interface between Nb5Si3 and Si(111) by r2SCAN with HSE06 band edges => E_c − E_F at the interface 0.338 eV, E_F − E_v at the interface 0.781 eV
Zn0.75Cd0.25S0.8125Te0.1875/Zn0.0625Cd0.375Mg0.5625S0.4375Se0.5625 on GaAs(001) by HSE06+SOC => conduction band discontinuity ΔE_c (positive if higher in Zn0.0625Cd0.375Mg0.5625S0.4375Se0.5625) 0.0200 eV, valence band discontinuity ΔE_v (positive if higher in Zn0.75Cd0.25S0.8125Te0.1875) 0.494 eV, calculated energy gap of Zn0.75Cd0.25S0.8125Te0.1875 2.12 eV, calculated energy gap of Zn0.0625Cd0.375Mg0.5625S0.4375Se0.5625 2.63 eV
Mo(110)/BaSnO3(100) interface by r2SCAN+rVV10 (remark: this method failed a lab check: work of separation) => ideal work of separation 2.74 J/m2
monolayer SnS stacked on monolayer In2Se3-tet by r2SCAN+rVV10 with HSE06 band edges => conduction band discontinuity ΔE_c (positive if higher in SnS) 1.00 eV
WB(001)/ZrN(100) interface by r2SCAN+rVV10 => ideal work of separation 3.77 J/m2, minimum interfacial distance 2.23 Å, contact potential difference 2.46 eV
Os(0001) on Ta2C(01−11) (anti-CdI2 structure) by r2SCAN+rVV10 => ideal work of separation 4.78 J/m2, work of adhesion (limited to the metal's work of cohesion) 4.78 J/m2, equilibrium wetting angle θ_eq 71.9 degrees, vertical distance across the interface 2.22 Å
HfB2(10-11)/BaAgSb(10-10) interface by r2SCAN+rVV10 => minimum interfacial distance 2.25 Å, interfacial dipole shift 0.850 eV
PtS2(0001)/CuGaS2(101) interface by r2SCAN+rVV10 => ideal work of separation 0.404 J/m2, minimum interfacial distance 2.20 Å, interfacial dipole shift 0.0882 eV